Simulation summary

formula  space group  functional  result  lab value
RbAgCl4  I4/mcm  r²SCAN+rVV10  volumetric mass density 3.09 g/cm3; E_hull (compound itself excluded from the hull) 91 meV atom⁻¹; E_coh 2.62 eV atom⁻¹  -
LaZn4  Cmcm  r2SCAN  volumetric mass density 6.87 g/cm3; E_hull (compound itself excluded from the hull) -15 meV atom⁻¹; E_coh 2.34 eV atom⁻¹; density of states at the Fermi energy 0.52 per eV per atom  -
KMn2HS2  P4/mmm  r2SCAN  volumetric mass density 3.23 g/cm3; E_hull (compound itself excluded from the hull) 64 meV atom⁻¹; E_coh 3.51 eV atom⁻¹  -
LiMnP  P4/nmm  r²SCAN+rVV10  volumetric mass density 3.30 g/cm3; E_hull (compound itself excluded from the hull) -74 meV atom⁻¹; E_coh 3.63 eV atom⁻¹  density 3.05 g/cm³ (LiMnP type, measured density)
SrZnAsH  P3m1  r2SCAN  volumetric mass density 5.12 g/cm3; E_hull (compound itself excluded from the hull) -93 meV atom⁻¹; E_coh 2.97 eV atom⁻¹  -
Y3SiBi2  Cmcm  r2SCAN  volumetric mass density 6.95 g/cm3; E_hull (compound itself excluded from the hull) 113 meV atom⁻¹; E_coh 4.54 eV atom⁻¹; density of states at the Fermi energy 0.29 per eV per atom  -
Sr3Pb4Te7  R3  r²SCAN+rVV10  volumetric mass density 6.62 g/cm3; E_hull (compound itself excluded from the hull) 18 meV atom⁻¹; E_coh 3.69 eV atom⁻¹  -
LiBF4  C2221  r2SCAN  volumetric mass density 2.01 g/cm3; E_hull (compound itself excluded from the hull) 11 meV atom⁻¹; E_coh 5.05 eV atom⁻¹  LiBF4 (orthorhombic): density 1.967 g/cm³
LuThCo8B2  Cmmm  r2SCAN  volumetric mass density 10.14 g/cm3; E_hull (compound itself excluded from the hull) 36 meV atom⁻¹; E_coh 5.27 eV atom⁻¹; density of states at the Fermi energy 0.72 per eV per atom  -
GdPtCu3Zn  R3m  r²SCAN+rVV10  volumetric mass density 11.57 g/cm3; E_hull (compound itself excluded from the hull) 42 meV atom⁻¹; E_coh 4.53 eV atom⁻¹; density of states at the Fermi energy 0.29 per eV per atom  -
B2 RhGa  Pm-3m  PBE  volumetric mass density 10.24 g/cm3; E_hull (compound itself excluded from the hull) -167 meV atom⁻¹; E_coh 4.84 eV atom⁻¹; density of states at the Fermi energy 0.34 per eV per atom  -
Li2BeGe  F-43m  r2SCAN  volumetric mass density 3.25 g/cm3; E_hull (compound itself excluded from the hull) 56 meV atom⁻¹; E_coh 2.95 eV atom⁻¹  -